| Formula | Theory | Energy relative to the starting structure [eV] |
|---|---|---|
| Si: the Si(001) surface with 3 O and 2 Si added, structure 0065e1 | PBEsol | -0.23 |